Co<sub>13</sub>Ga<sub>9</sub> (space group C2/m, #12) / r²SCAN / mean Bader atomic volume of cobalt 11.9 Å3 / mean Bader atomic volume of gallium 12.6 Å3
CsMo<sub>2</sub>O<sub>13</sub>P<sub>3</sub> (space group P2<sub>1</sub>, #4) / r²SCAN+U / mean Bader atomic volume of cesium 35.4 Å3 / mean Bader atomic volume of molybdenum 9.8 Å3 / mean Bader atomic volume of phosphorus 2.8 Å3 / mean Bader atomic volume of oxygen 16.3 Å3
Br<sub>3</sub>ClCs<sub>6</sub>H<sub>2</sub> (space group C2/m, #12) / r²SCAN+rVV10 / mean Bader atomic volume of cesium 41.7 Å3 / mean Bader atomic volume of hydrogen 23.5 Å3 / mean Bader atomic volume of bromine 47.5 Å3 / mean Bader atomic volume of chlorine 38.6 Å3
K2PO4 (space group P21/c) / r²SCAN / mean Bader atomic volume of potassium 19.2 Å3 / mean Bader atomic volume of phosphorus 3.0 Å3 / mean Bader atomic volume of oxygen 16.8 Å3
CoMgScY (space group P4mm, #99) / r²SCAN / mean Bader atomic volume of yttrium 19.2 Å3 / mean Bader atomic volume of scandium 14.0 Å3 / mean Bader atomic volume of magnesium 24.9 Å3 / mean Bader atomic volume of cobalt 29.0 Å3
Au<sub>3</sub>SrZn<sub>2</sub> (space group P6/mmm, #191) / r²SCAN / mean Bader atomic volume of strontium 19.6 Å3 / mean Bader atomic volume of gold 24.5 Å3 / mean Bader atomic volume of zinc 13.9 Å3
AlCsP<sub>2</sub>S<sub>4</sub>Se<sub>3</sub> (space group C2, #5) / r²SCAN+rVV10 / mean Bader atomic volume of cesium 38.1 Å3 / mean Bader atomic volume of aluminum 5.0 Å3 / mean Bader atomic volume of phosphorus 12.4 Å3 / mean Bader atomic volume of selenium 33.5 Å3 / mean Bader atomic volume of sulfur 31.5 Å3
CdF<sub>16</sub>H<sub>4</sub>Sb<sub>2</sub> (space group P-1, #2) / r²SCAN+rVV10 / mean Bader atomic volume of cadmium 14.3 Å3 / mean Bader atomic volume of antimony 8.2 Å3 / mean Bader atomic volume of hydrogen 0.9 Å3 / mean Bader atomic volume of fluorine 15.1 Å3
α-AsRh<sub>2</sub> / r²SCAN / mean Bader atomic volume of rhodium 16.4 Å3 / mean Bader atomic volume of arsenic 13.3 Å3
NaO<sub>6</sub>TaTe (space group P-31c, #163) / r²SCAN / mean Bader atomic volume of sodium 9.0 Å3 / mean Bader atomic volume of tantalum 9.2 Å3 / mean Bader atomic volume of tellurium 8.6 Å3 / mean Bader atomic volume of oxygen 15.8 Å3
Ca<sub>3</sub>P<sub>4</sub>Pd<sub>4</sub> (space group Immm, #71) / r²SCAN / mean Bader atomic volume of calcium 13.1 Å3 / mean Bader atomic volume of palladium 20.0 Å3 / mean Bader atomic volume of phosphorus 20.4 Å3
Bi4CdS7 (space group Cm) / r²SCAN+rVV10 / mean Bader atomic volume of bismuth 22.5 Å3 / mean Bader atomic volume of cadmium 16.9 Å3 / mean Bader atomic volume of sulfur 27.6 Å3